Simulation summary

Hf1 Nb1 Pd1 [P4/nmm, tetragonal]; HSE06; formation enthalpy -0.51 eV atom⁻¹
Cd1 Ga1 Ir2 [P4/mmm, tetragonal]; PBEsol; formation enthalpy -0.12 eV atom⁻¹